{"compound": "Rb3ReH6", "space_group": "Fm-3m", "system": "on the lattice of Cs3ReH6", "method": "PBEsol", "mean density of states in a window of roughly ±0.2 eV centred on E_F [states/eV per atom]": 0.655, "degree of spin polarisation around E_F [%]": -100, "largest single-site spin moment (m_max) [μB]": 0.726}
{"compound": "SrHg2InBi", "space_group": "C2/m", "system": "+2% biaxial strain in the (010) plane", "method": "HSE06", "mean density of states in a window of roughly ±0.2 eV centred on E_F [states/eV per atom]": 0.170}
{"compound": "NiAu2Cu5", "space_group": "Pmmm", "system": "on the lattice of NiZn2Cu5", "method": "WC", "mean density of states in a window of roughly ±0.2 eV centred on E_F [states/eV per atom]": 0.379}
{"compound": "SiNbO4", "space_group": "I-4m2", "method": "r2SCAN", "mean density of states in a window of roughly ±0.2 eV centred on E_F [states/eV per atom]": 0.550}
{"compound": "V2TiSe4Te2", "space_group": "P-6m2", "method": "rev-vdW-DF2", "mean density of states in a window of roughly ±0.2 eV centred on E_F [states/eV per atom]": 0.715, "degree of spin polarisation around E_F [%]": -34.53, "largest single-site spin moment (m_max) [μB]": 0.846}
{"compound": "Ni3AgSn2Bi", "space_group": "Cm", "method": "optPBE-vdW", "mean density of states in a window of roughly ±0.2 eV centred on E_F [states/eV per atom]": 0.534}
{"compound": "Li2MoF6", "space_group": "P312", "system": "-1% biaxial strain in the (0001) plane", "method": "LDA", "mean density of states in a window of roughly ±0.2 eV centred on E_F [states/eV per atom]": 0.859, "degree of spin polarisation around E_F [%]": 100, "largest single-site spin moment (m_max) [μB]": 1.612}
{"compound": "SrCu2GeSb2", "space_group": "P-3m1", "method": "LDA", "mean density of states in a window of roughly ±0.2 eV centred on E_F [states/eV per atom]": 0.137}
{"compound": "CrCo2Ge", "space_group": "P4/mmm", "system": "at 2 GPa", "method": "PBEsol", "mean density of states in a window of roughly ±0.2 eV centred on E_F [states/eV per atom]": 0.494, "mean carrier speed at the Fermi energy [10⁵ m/s]": 2.451, "degree of spin polarisation around E_F [%]": 89.00, "largest single-site spin moment (m_max) [μB]": 2.060}
{"compound": "Nb3B4", "space_group": "Immm", "system": "+2% biaxial strain in the (100) plane", "method": "optB88-vdW", "mean density of states in a window of roughly ±0.2 eV centred on E_F [states/eV per atom]": 0.314}
{"compound": "Sr5Ag", "space_group": "P4/mmm", "system": "-2% biaxial strain in the (100) plane", "method": "PBEsol", "mean density of states in a window of roughly ±0.2 eV centred on E_F [states/eV per atom]": 0.888, "energy relative to the unstrained structure [meV/atom]": 4.652, "mean in-plane stress (negative in compression) [GPa]": -0.878}
{"compound": "In4AsSb3", "space_group": "I222", "method": "PBEsol", "mean density of states in a window of roughly ±0.2 eV centred on E_F [states/eV per atom]": 0.412}